DFT results

Q: What does r²SCAN+rVV10 give for the band of the C-C stretch of CH bonded to two C (mixed with the bend of CH bonded to two C; the highest in wavenumber of 4 such; 2 modes per cell) at the reacting site after the step Si-H* + SiPh(OMe)3 → Si-SiPh(OMe)2* + MeOH on H/Si(100)-(2×1) at 1 ML coverage (one H on each dimerized Si) (supercell cross-section 1.2 nm²) (remark: the product may have lower forms)?
A: The harmonic vibrational frequency (intensity-weighted average) is 1621 cm^-1 and the harmonic vibrational frequency upon H-to-D isotopic substitution is 1584 cm^-1.

Task: estimate the LAK on r²SCAN geometries result for an O atom (bonded to 2 In, 1 Ga and 1 Zn at 1.86 to 2.20 Å) in amorphous In-Ga-Zn oxide (In:Ga:Zn = 2:1:2) (defect-free, quenched sample 5) (remark: such values missed their lab check; a learned potential made the glass).
Answer: ¹⁷O quadrupolar coupling constant C_Q -1.54 MHz